First-principles data

* Pt2STe, ultrathin sheet: PET-OMat-S (machine-learned potential) lowest zone-centre optic mode frequency (negative when imaginary) 96.64 cm⁻¹
* HgZn5S4Se2 in #8: Stillinger-Weber (force field) lowest zone-centre optic mode frequency (negative when imaginary) 58.10 cm⁻¹
* rutile SnO2 in P42/mnm, +3.6% shear strain between [001] and [100]: MACE-MPA-0 (machine-learned potential) lowest zone-centre optic mode frequency (negative when imaginary) 111.7 cm⁻¹
* strontium zinc tin oxide SrZnSn2O6 in #123: rigid-ion Morse (force field) lowest zone-centre optic mode frequency (negative when imaginary) -115.2 cm⁻¹
* Mg2TiSiO6 in #146: GGA-PBE lowest zone-centre optic mode frequency (negative when imaginary) 230.5 cm⁻¹
* SiGe in #51: GGA-PBEsol lowest zone-centre optic mode frequency (negative when imaginary) 92.39 cm⁻¹
* indium copper oxide InCu3O2 in #166: r²SCAN lowest zone-centre optic mode frequency (negative when imaginary) 61.96 cm⁻¹
* Ti4PtAl7 in Pmmm: EAM (force field) lowest zone-centre optic mode frequency (negative when imaginary) 59.94 cm⁻¹